First-principles data

At the LDA level, the Ba1 Sr1(10-10) surface (space group P-3m1, No. 164) (3.7 Å film) (remark: doubtful) shows a density of states within about 0.2 eV of the Fermi level of 2.599 states/eV per atom.

According to BEEF-vdW, neutral magnesium on the platinum site (site 1 of 3) in Al1 Mg4 Pt5 (space group P4/mmm, No. 123) (40-atom cell) has a density of states within about 0.4 eV of the Fermi level of 0.250 states/eV per atom.

At the r2SCAN level, a phosphorus-on-antimony substitution (site 2 of 3) in Al6 As1 Sb5 (space group C2, No. 5) (1 in 20) shows a lattice constant a of 13.56 Å, a lattice constant b of 6.060 Å, a lattice constant c of 8.571 Å, a mean distance from the doped site to its 4 nearest neighbours of 2.442 Å and a change in volume per atom of -1.443 %.

At the r2SCAN level, a film, in (110) orientation, of Al4 Ba1 Ga2 (about 9 Å thick (on the ordered crystal's own axes), with Ge for the outermost Ga) shows a work function of 3.87 eV.

At the r2SCAN+SOC level, CaScTiPt2 (space group I-4m2) shows a density of states within about 0.2 eV of the Fermi level of 0.808 states/eV per atom.

At the r2SCAN level, the (0001) surface of Mg4Pt3 (space group R-3m) (14.1 Å film) shows a work function of 3.29 eV.

At the r2SCAN level, the (110) surface of FePd2Cu (space group P4/mmm) (3.8 Å film) shows a density of states within about 0.2 eV of the Fermi level of 0.649 states/eV per atom, a spin polarisation near the Fermi level of -56.88 % and a largest spin moment on one atom of 3.473 μB.

At the r2SCAN level, a tin-on-indium substitution in Cu4 In1 Ti3 (space group P4/mmm, No. 123) (1 in 4) shows a substitution energy of -0.06 eV.

At the HSE06 level, the (001) surface of Nb6Mo5Co (space group Immm) (13.5 Å film) shows a density of states within about 0.2 eV of the Fermi level of 0.603 states/eV per atom.

Measurements on WSe2 (P63/mmc) find a band gap of 1.2 eV (indirect). At the HSE06+D3(BJ) level, 2H-WSe2 (space group P63/mmc) shows a calculated widest gap near the Fermi level of 1.484 eV and a calculated gap between filled and empty levels of 1.484 eV.

According to HSE06, a film, in (110) orientation, of Ag1 Ga1 Pd2 (about 8 Å thick, with Li for the outermost Ag) has a calculated band gap of 0.00 eV.

According to LDA, an aluminum-on-germanium substitution (site 2 of 2) in Ge2 La5 Te1 (space group Fmmm, No. 69) (1 in 8) has a density of states within about 0.4 eV of the Fermi level of 1.109 states/eV per atom.

At the PBEsol+DMFT level, 1T-VSe2 (space group P-3m1) shows a largest lasting moment of a d shell in the paramagnet of 0.688 μB and a largest instantaneous moment of a d shell of 1.961 μB.

According to HSEsol, the Pd5 Te1(110) surface (space group C2/m, No. 12) (9.2 Å film) (remark: doubtful: it includes the strain energy of another functional's geometry) has a surface energy of 1.24 J/m2.

Measurements on undoped ZnAs2 (P21/c) find a band gap of 0.92 eV. At the HSE06 level, a mercury-on-zinc substitution (site 2 of 2) in monoclinic zinc diarsenide (1 in 16) shows a calculated widest gap near the Fermi level of 0.884 eV and a calculated gap between filled and empty levels of 0.884 eV.

At the rev-vdW-DF2 level, Ag3 Au3 Ga1 In2 Y3 (space group Imm2, No. 44) (remark: doubtful: it includes the strain energy of another functional's geometry) shows an energy of mixing from YAuAgIn and YAuAgGa in the F-43m structure of 1.271 meV/atom.